{"compound": "hexagonal Zn(10-10)/monoclinic InTaO4(010)", "method": "r²SCAN+rVV10", "remark": "this method failed a lab check: work of separation", "work of separation [J/m^2]": 1.09}
{"compound": "cubic Fe(110)/cubic CoSi2(111)", "method": "r²SCAN+rVV10", "work of separation [J/m^2]": 3.91, "minimum interfacial distance [Å]": 2.22, "work function difference (Fe minus CoSi2) [eV]": -0.465}
{"compound": "orthorhombic GdAlO3(001)/orthorhombic GeS(001) heterointerface, coincidence cell 2", "method": "r²SCAN+rVV10 with HSE06 band edges", "remark": "4f levels left out", "Ev(GdAlO3) - Ev(GeS) [eV]": -2.64, "Ec(GdAlO3) - Ec(GeS) [eV]": 2.51}
{"compound": "trigonal Te(10-10)/cubic Tl2PtCl6(111)", "method": "r²SCAN+rVV10", "work of separation [J/m^2]": 0.269, "minimum interfacial distance [Å]": 3.31, "interface dipole [eV]": -0.445}